First-principles data

Crystal; System; Theory; Remark; Shortest C-W distance from the solute [Å]; Shortest C-Ti distance from the solute [Å]; Bader charge of the C solute [e]; Voronoi volume of the C solute [Å³]
C at the coincidence boundary between W (001) and TiN (001); most stable site, one solute atom per 0.80 nm², matched at 8:9 surface cells, rotated by 45°, TiN strained by -0.2% and -0.2%; r2SCAN; an idealized interface, with no sites tried inside the TiN; 1.94; 2.18; -1.57; 11.1